First-principles data

* Nb4Ru4Ir5 (space group I4/m): DFT-r2SCAN ε″ (interband, 3 eV) 30, ε″ (interband, 5 eV) 13
* Ga1 Ru2 Sc2 (space group Immm): DFT-r2SCAN ε″ (interband, 0.5 eV) 45, ε″ (interband, 0.75 eV) 33, ε″ (interband, 1 eV) 37, ε″ (interband, 1.25 eV) 34, ε″ (interband, 1.5 eV) 28, ε″ (interband, 2 eV) 20
* Ca1 Ga1 In1 Sc1 (space group P4mm): DFT-r2SCAN ε″ (interband, 3 eV) 12, ε″ (interband, 5 eV) 6.4
* Sn3S (space group Pmm2): r2SCAN+rVV10 ε″ (interband, 0.5 eV) 35, ε″ (interband, 0.75 eV) 48, ε″ (interband, 1 eV) 23, ε″ (interband, 1.25 eV) 20, ε″ (interband, 1.5 eV) 21, ε″ (interband, 2 eV) 19
* Y2In2Al (space group C2/m): DFT-r2SCAN ε″ (interband, 0.5 eV) 71, ε″ (interband, 0.75 eV) 38, ε″ (interband, 1 eV) 28, ε″ (interband, 1.25 eV) 22, ε″ (interband, 1.5 eV) 19, ε″ (interband, 2 eV) 18
* Cu2 Ga2 Zn7 (space group C2/m): DFT-r2SCAN ε″ (interband, 3 eV) 11, ε″ (interband, 5 eV) 3.5
* Cu1 Y4 Zn3 (space group P4/mmm): DFT-r2SCAN ε″ (interband, 3 eV) 12, ε″ (interband, 5 eV) 5.1
* Y3Ag4Ge4 (space group Immm): DFT-r2SCAN ε″ (interband, 3 eV) 18, ε″ (interband, 5 eV) 7.2
* Y4SnCBi (space group Cmcm): DFT-r2SCAN ε″ (interband, 0.5 eV) 28, ε″ (interband, 0.75 eV) 23, ε″ (interband, 1 eV) 15, ε″ (interband, 1.25 eV) 11, ε″ (interband, 1.5 eV) 9.6, ε″ (interband, 2 eV) 12
* Mo1 S1 Sb2 (space group C2/m): DFT-r2SCAN ε″ (interband, 3 eV) 17, ε″ (interband, 5 eV) 11
* MgPt2Al9 (space group I41/amd): DFT-r2SCAN ε″ (interband, 3 eV) 16, ε″ (interband, 5 eV) 5.7
* Al1 C2 S1 Ta4 (space group P-6m2): DFT-r2SCAN ε″ (interband, 3 eV) 15, ε″ (interband, 5 eV) 10